First-principles data

We ran HSE06 on LiGeBO3 (P6_3) and found that its computed Eg^dir is 5.05 eV, its computed band-gap energy (incl. SOC) is 5.02 eV, its ρ_calc is 2.64 g/cm³ and its energy relative to competing phases is 57 meV per atom.

When G-Pr2Si2O7 is calculated with r²SCAN (remark: 4f levels left out), the computed Eg^dir is 5.76 eV.

When Cd2Ga4GeAs4Se4 (I-4m2) is calculated with r²SCAN+rVV10, the computed Eg^dir is 0.45 eV.

We ran HSE06 on CaGe2O5 (Pbam) and found that its computed Eg^dir is 4.89 eV, its ρ_calc is 5.07 g/cm³ and its energy relative to competing phases is 5 meV per atom. When CaGe2O5 (phase not stated) is measured, the density is 4.86 g/cm³.

When chalcopyrite AgFeSe2 is calculated with HSE06, the computed Eg^dir is 1.81 eV and the computed band-gap energy (incl. SOC) is 1.67 eV. In experiments on it, the band gap is 0.23 eV (chalcopyrite).

When MgAl2Te4 (I-4) is calculated with HSE06, the computed Eg^dir is 2.98 eV.

We ran HSEsol on LaSc3C3 (R3c) and found that its computed Eg^dir is 0.96 eV, its computed band-gap energy (incl. SOC) is 0.94 eV, its ρ_calc is 4.91 g/cm³ and its energy relative to competing phases is 175 meV per atom.

When HgIn2Te4 (P-42m) is calculated with HSE06, the computed Eg^dir is 1.40 eV. When HgIn2Te4 (phase not stated) is measured, the smallest direct gap is 0.94 eV.

When GeSi2O6 (P2_12_12_1) is calculated with HSE06, the computed Eg^dir is 6.62 eV.

When Li2GeSe3 (Amm2) is calculated with HSE06, the computed Eg^dir is 1.53 eV and the computed band-gap energy (incl. SOC) is 1.46 eV.

We ran HSE06 on SrAl2C2 (P-3m1) and found that its computed Eg^dir is 2.14 eV.

We ran HSE06 on AcAs (Fm-3m) and found that its computed Eg^dir is 0.73 eV.